Formula  Symmetry  System  Theory  Remark  Substitution energy [eV]
TiMo3Se7Te  P1  Cl substituting for Se (site 3 of 7), 1 in 14  vdW-DF-cx  doubtful: it includes the strain energy of another functional's geometry  -0.40
Zr2Pd9Cu  P4/mmm  Hf substituting for Zr, 1 in 4  rev-vdW-DF2  doubtful: it includes the strain energy of another functional's geometry  -0.27
triclinic MoTiW2Te8  #1  Bi on the Mo site, 1 of 4 replaced  r2SCAN+rVV10  -  1.73
orthorhombic ZnCd7S8  #38  Ga on the Cd site (site 2 of 5), 1 of 14 replaced  GGA-PBEsol  -  0.66